{"formula": "ZrSnS4", "sg": "Imma", "xc": "GLLB-SC", "hole mass (harmonic mean over directions) [m_e]": 0.730}